First-principles data

NaAlSe2 (C2) by DFT-r2SCAN => a 6.006 Å, unit cell dimension b 14.17 Å, length of lattice vector c 6.938 Å, ρ_calc 2.339 g/cm³, mean distance to the closest neighbouring atom 2.530 Å, cell angle beta (conventional cell) 90.21 degrees
SrNiH6 (R-3m) by DFT-r2SCAN => a 4.694 Å, length of lattice vector c 11.78 Å, ρ_calc 3.376 g/cm³, mean distance to the closest neighbouring atom 1.624 Å